DFT results

PBEsol run on AuAg2Sn in P-6m2 finished: volume = 19 Å³ per atom